First-principles data

At the r²SCAN level, Sc2MoO5 (space group No. 194) shows a formation enthalpy of -3.0 eV atom⁻¹.